Computed values

rhombohedral ordered HgSe₀.₇₅Te₀.₂₅ (R3m, #160), +2.4% (112̄0) biaxial strain, out-of-plane dimension fixed; DFT-r2SCAN; energy relative to the unstrained cell 11.03 meV/atom; mean in-plane stress, positive in tension 2.257 GPa